* Pt12In3Bi [No. 123]: DFT (r2SCAN) g(E_F) 0.53 per eV per atom
* La3Ru2Al3 [No. 12]: DFT (r2SCAN) g(E_F) 0.50 per eV per atom
* BaAu2Al3 [No. 12]: DFT (r2SCAN) g(E_F) 0.35 per eV per atom
* Ru4PtGa5 [No. 123]: DFT (r2SCAN) g(E_F) 0.63 per eV per atom
* Nb2VRh9 [No. 123]: DFT (r2SCAN) g(E_F) 0.49 per eV per atom
* Ti6CoIn2 [No. 189]: DFT (r2SCAN) g(E_F) 1.12 per eV per atom
* CuS2 [No. 205]: r2SCAN+rVV10 g(E_F) 0.48 per eV per atom
* Sr8InAl2 [No. 71]: DFT (r2SCAN) g(E_F) 0.39 per eV per atom
* Ni3Cu3Al2 [No. 47]: DFT (r2SCAN) g(E_F) 0.30 per eV per atom
* Ba2AgO2F2 [No. 139]: DFT (r2SCAN) g(E_F) 0.085 per eV per atom
* RhHf2N2 [No. 139]: DFT (r2SCAN) g(E_F) 0.26 per eV per atom
* Ti6MoFe5 [Cmmm]: DFT (r2SCAN) g(E_F) 0.64 per eV per atom
* CaPd3P2 [No. 12]: DFT (r2SCAN) g(E_F) 0.45 per eV per atom
* Ba2Ag12Sb7 [P-3]: DFT (r2SCAN) g(E_F) 0.34 per eV per atom
* ScFeCo2C [No. 123]: DFT (r2SCAN) g(E_F) 0.37 per eV per atom
* RhZn2Ge [No. 194]: DFT (r2SCAN) g(E_F) 0.19 per eV per atom
* Ni20Sn3B6 [No. 225]: DFT (r2SCAN) g(E_F) 0.65 per eV per atom
* Hf2ZrNi [No. 123]: DFT (r2SCAN) g(E_F) 0.88 per eV per atom
* Hf2ZrP [No. 63]: DFT (r2SCAN) g(E_F) 0.61 per eV per atom
* Y3Cu3Ga8 [No. 71]: DFT (r2SCAN) g(E_F) 0.29 per eV per atom
* IrSi64 [No. 166]: DFT (r2SCAN) g(E_F) 0.14 per eV per atom
* ZrNb2Sb [Cmcm]: DFT (r2SCAN) g(E_F) 0.59 per eV per atom
* MnPdPtGa [No. 119]: DFT (r2SCAN) g(E_F) 0.29 per eV per atom
* LaScRuSi2 [No. 119]: DFT (r2SCAN) g(E_F) 0.53 per eV per atom
* Ca5Au2Ga2 [No. 64]: DFT (r2SCAN) g(E_F) 0.66 per eV per atom
* Co2GeAs [P21/c]: DFT (r2SCAN) g(E_F) 0.20 per eV per atom
* ScZrAsP [No. 123]: DFT (r2SCAN) g(E_F) 0.34 per eV per atom
* Ta2Ru5CuB2 [No. 127]: DFT (r2SCAN) g(E_F) 0.62 per eV per atom
* CaPd2In2 [No. 129]: DFT (r2SCAN) g(E_F) 0.45 per eV per atom
* Ba3Rh2Hg2 [No. 12]: DFT (r2SCAN) g(E_F) 0.76 per eV per atom
* MgPd7Pt4 [No. 2]: DFT (r2SCAN) g(E_F) 1.49 per eV per atom
* PtAgAu3 [No. 15]: DFT (r2SCAN) g(E_F) 0.28 per eV per atom